heavily doped InGaZnO₄ (R3m) in which 3.1×10²¹ lanthanum atoms per cm³ replace 25% of the zinc atoms (ordered uncharged dopants in a crystal with separate gallium and zinc layers, r2SCAN-optimized lattice of the undoped material, spin-orbit effects ignored) was studied in HSE06 on r2SCAN geometries (remark: not checked against measurements), where its Fermi level position above the conduction band edge of the undoped host in the rigid-band approximation (RBA) at the same electron count equals 2.006 eV and its DOS at the Fermi level in the rigid-band approximation (undoped host, same electron density) equals 3.2e+21 per eV per cm³.